DFT results

Crystal	System	Theory	Remark	Result
Zn diffusion along the coincidence interface of Rh(111) with N-terminated TiN(111)	matched at 16:13 surface cells, rotated by 13.9°, TiN strained by -0.4% and -0.4%	RPBE	the same calculation in r2SCAN missed its lab check; an idealized interface	solute segregation energy from the preferred site in bulk rhodium (negative for binding) -0.37 eV
near-interface Ga vacancy, SiO2 on the polar faces of Al0.25Ga0.75N	interface 2: N-polar Al0.25Ga0.75N(000-1) against SiO2, site 1.2 Å into Al0.25Ga0.75N with 4 N neighbours	HISS	one site in one model; a metastable level in HSE06; includes a wider rearrangement of the stack; not converged with the cell's size; the same calculation in HSE06 missed its lab check	ε(+1/0) − E_VBM, Al0.25Ga0.75N 2.50 eV